DFT results

According to GGA-PBE, Zn$_{3}$CdSe$_{4}$ [P-43m, No. 215] has a ZnSe–CdSe mixing energy (F-43m endmembers as reference) of 11.86 meV atom⁻¹.